Computed values

Ca2AuGa [P4/mmm], (110) surface, 10.1 Å film / mBEEF (remark: doubtful) / WF: 3.03 eV
BMoTa [Cmcm, #63], (001) slab, film thickness 7.9 Å / HSE06 / WF: 3.75 eV